r2SCAN+D3(BJ) predicts that trigonal HgB₂C₈N₈ (P-3m1, no. 164) has a volume of 16 Å³/atom.
r2SCAN+D4 gives tetragonal ThCs₂Br₅I (I4mm, no. 107) a calculated widest gap near the Fermi level of 4.016 eV and a calculated gap between filled and empty levels of 4.016 eV.
r2SCAN gives Ge-site Sb in cubic ZrSr₂GeO₆ (Fm-3m, no. 225) (substitution level 1/4) (remark: doubtful) a substitution energy of 3.9 eV.
r2SCAN+D3(BJ)-ATM predicts that a neutral O interstitial defect in orthorhombic AlZr₄N₂ (Cmcm, no. 63) (supercell size: 28 atoms, reference: pure elements) has a defect formation energy of -4.0 eV.
HSE06 predicts that orthorhombic Cs₄H₂FBr (Pmmm, no. 47) has an energy of formation of -1.2 eV/atom.
DD-RSH-CAM gives Pd-site Co in tetragonal PdBa₄P₂ (I-42d, no. 122) (substitution level 1/4) a largest spin moment on one atom of 2.075 μB.
r2SCAN gives rhombohedral Pd₃S₈ (R-3, no. 148) a lattice constant a of 8.403 Å and a lattice constant c of 9.881 Å.
DSH gives a neutral S antisite on the Te site (next to 1 Hg and 3 Zn) in monoclinic ordered Hg₀.₂Zn₀.₈S₀.₄Te₀.₆ (Cm, no. 8) (30-atom simulation cell) a calculated widest gap near the Fermi level of 1.476 eV and a calculated gap between filled and empty levels of 1.476 eV.
LDA gives the (110) surface of tetragonal Rh₄VMg₃ (P4/mmm, no. 123) (slab thickness = 4.3 Å) (remark: doubtful: it includes the strain energy of another functional's geometry) a surface energy of 1.9 J/m2.
HSE06 predicts that the (11-20) surface of ScCrAs2 (R-3m) (5.6 Å film) has a calculated band gap of 0.0 eV.
r2SCAN gives Se-site P in monoclinic ordered MoSe₀.₅Te₁.₅ (P2/m, no. 10) (substitution level 1/4) (remark: doubtful: the moment doesn't fit the electron count, so bands are partly filled on this k-mesh) a net spin moment of the cell of 0.555 μB and a largest spin moment on one atom of 0.095 μB.
r2SCAN+D3(BJ) gives rhombohedral MoZr₃HfC₅ (R3m, no. 160) a density of states within about 0.4 eV of the Fermi level of 0.218 states/eV per atom.
HSE06+D3(BJ) gives Se-site As (site 3 of 5) in triclinic ordered Hf₀.₄Zr₀.₆Se₂ (P-1, no. 2) (substitution level 1/20) a calculated widest gap near the Fermi level of 0.744 eV and a calculated gap between filled and empty levels of 0.000 eV.
PET-MAD-S 1.6+D3(BJ) (machine-learned potential) predicts that Mo2SSeTe2 (C2/m) has a shear modulus (Hill average) of 28.23 GPa, a Young's modulus (Hill average) of 68.20 GPa and a Poisson's ratio (Hill average) of 0.208.
HISS gives Fe4NiAl3 (Cmmm) (remark: doubtful: it includes the strain energy of another functional's geometry) an energy of mixing from Fe5Al3 and Ni5Al3 in the Cmmm structure of 120.1 meV/atom.
SevenNet-l3i5+D3(BJ) (machine-learned potential) gives orthorhombic La₄SOSe₄ (Amm2, no. 38) a bulk modulus of 70 GPa.